First-principles data

* Pb2PaZrO8 in Cmmm, no. 65: r²SCAN closest Zr–O contact distance 2.11 Å, closest Pa–O contact distance 2.17 Å, closest Pb–O contact distance 2.21 Å
* Y6AgSe4 in Cmcm, no. 63: r2SCAN+rVV10 closest Y–Se contact distance 2.80 Å, closest Ag–Y contact distance 3.01 Å